1. cubic Co$_{7}$NiSi$_{16}$ (Fm-3m, cubic), interstitial nitrogen atom: r²SCAN binding energy of a single interstitial N atom -1.48 eV, ΔV on adding one N atom 10.5 Å³, ΔM$_{tot}$ of the cell on adding one N atom 0.00 μ_B
2. CrP2 (C2/m), interstitial N: r²SCAN binding energy of a single interstitial N atom -2.33 eV, ΔV on adding one N atom 11.2 Å³, ΔM$_{tot}$ of the cell on adding one N atom 0.00 μ_B
3. Ba4AlSi3 (Pmm2), interstitial N: r²SCAN binding energy of a single interstitial N atom 1.64 eV, ΔV on adding one N atom 4.2 Å³, ΔM$_{tot}$ of the cell on adding one N atom -2.53 μ_B
4. tetragonal N$_{5}$Nb$_{4}$ (I4/m, tetragonal), nitrogen self-interstitial: r²SCAN binding energy of a single interstitial N atom -2.11 eV, ΔV on adding one N atom 3.7 Å³, ΔM$_{tot}$ of the cell on adding one N atom 0.00 μ_B